Compound, Symmetry, Case, Method, Remark, Result
AuAl2 (purple gold), No. 225, "vacancy-assisted Pt migration, Pt_Al + V_Al start, lowest-energy pair with Pt on the Au site, rich limits from the elemental phases or spontaneous vacancy formation, competing phases ignored", r2SCAN meta-GGA, this method missed its lab check; diffusion in real samples may be far faster, "activation energy of diffusion with equilibrium vacancies, Au-rich 1.79 eV; activation energy of diffusion with equilibrium vacancies, Al-rich 2.52 eV"
WC (tungsten carbide), No. 187, "vacancy-assisted Rh migration, W sublattice, paired with V_W, rich limits at the elemental references or the onset of spontaneous vacancy formation, other compounds not considered", RPBE on r²SCAN geometries, the same calculation in r2SCAN missed its lab check; diffusion in real samples may be far faster, "activation energy of diffusion with equilibrium vacancies, W-rich 9.28 eV; activation energy of diffusion with equilibrium vacancies, C-rich 8.87 eV"
NbC, Fm-3m, "Sb migration by the vacancy mechanism, on Nb's site, paired with a vacancy of Nb, rich limits set by the pure elements or spontaneous vacancies, ignoring other compounds", r2SCAN meta-GGA, this method missed its lab check; diffusion in real samples may be far faster, "activation energy of diffusion with equilibrium vacancies, Nb-rich 7.74 eV; activation energy of diffusion with equilibrium vacancies, C-rich 7.68 eV"
MoC (molybdenum monocarbide), No. 187, "vacancy-assisted Zn migration, Mo sublattice, paired with V_Mo, rich limits at the elemental references or the onset of spontaneous vacancy formation, other compounds not considered", optB86b-vdW on r²SCAN geometries, the same calculation in r2SCAN missed its lab check; diffusion in real samples may be far faster, "activation energy of diffusion with equilibrium vacancies, Mo-rich 8.41 eV; activation energy of diffusion with equilibrium vacancies, C-rich 7.96 eV"
MoN (molybdenum mononitride), No. 62, "vacancy-assisted Ga migration, replacing molybdenum, paired with a molybdenum vacancy, axes b < c < a, rich limits from the pure elements or spontaneous vacancy formation, competing compounds not considered", PBEsol on r²SCAN geometries, "the same calculation in r2SCAN missed its lab check; the perfect host can distort, which makes this less sure; a structure wasn't relaxed in its final electronic state; diffusion in real samples may be far faster", "activation energy of diffusion with equilibrium vacancies, Mo-rich 3.96 eV; activation energy of diffusion with equilibrium vacancies, N-rich 2.89 eV"
Al3Ru2, No. 139, "vacancy-assisted vanadium migration, Ru sublattice, paired with V_Ru, rich limits at the elemental references or the onset of spontaneous vacancy formation, other compounds not considered", RPBE on r²SCAN geometries, the same calculation in r2SCAN missed its lab check; an upper bound; diffusion in real samples may be far faster, "activation energy of diffusion with equilibrium vacancies, Ru-rich 5.15 eV; activation energy of diffusion with equilibrium vacancies, Al-rich 3.47 eV"
VN (vanadium mononitride), No. 187, "vacancy-assisted Ni migration, substitutional on the V site, paired with a V vacancy, chemical potentials limited by the elemental phases or spontaneous vacancy formation, competing compounds neglected", r2SCAN meta-GGA, this method missed its lab check; diffusion in real samples may be far faster, "activation energy of diffusion with equilibrium vacancies, V-rich 6.30 eV; activation energy of diffusion with equilibrium vacancies, N-rich 3.59 eV"
Au, Fm-3m, "Ag migration by the vacancy mechanism, on Au's site, paired with a vacancy of Au", RPBE on r²SCAN geometries, the same calculation in r2SCAN missed its lab check on differences between solutes, intrinsic diffusion activation energy (equilibrium vacancies) 0.79 eV; activation energy of diffusion at a fixed vacancy concentration 0.50 eV
Ta (tantalum metal), No. 229, "vacancy-assisted Ca migration, substitutional on the Ta site, paired with V_Ta", optB86b-vdW on r²SCAN geometries, the same calculation in r2SCAN missed its lab check on differences between solutes; may not be converged with the cell's size, intrinsic diffusion activation energy (equilibrium vacancies) 3.12 eV; activation energy of diffusion at a fixed vacancy concentration -0.06 eV
ZrC (zirconium monocarbide), No. 225, "vacancy-assisted Pd migration, C sublattice, paired with V_C, rich limits at the elemental references or the onset of spontaneous vacancy formation, other compounds not considered", r2SCAN meta-GGA, this method missed its lab check; diffusion in real samples may be far faster, "activation energy of diffusion with equilibrium vacancies, Zr-rich 3.09 eV; activation energy of diffusion with equilibrium vacancies, C-rich 4.23 eV"
NbSi2 (niobium disilicide), No. 180, "vacancy-assisted Zn migration, Si sublattice, paired with V_Si, rich limits at the elemental references or the onset of spontaneous vacancy formation, other compounds not considered", r2SCAN meta-GGA, this method missed its lab check; diffusion in real samples may be far faster, "activation energy of diffusion with equilibrium vacancies, Nb-rich 2.46 eV; activation energy of diffusion with equilibrium vacancies, Si-rich 3.26 eV"
AlTa2C, No. 194, "vacancy-assisted Hf migration, from substitutional Hf on the Al sublattice plus an Al vacancy, the most stable pair having Hf on an Ta site", optB86b-vdW on r²SCAN geometries, the same calculation in r2SCAN missed its lab check; diffusion in real samples may be far faster, activation energy for diffusion including the vacancy formation energy relative to bulk aluminum 4.04 eV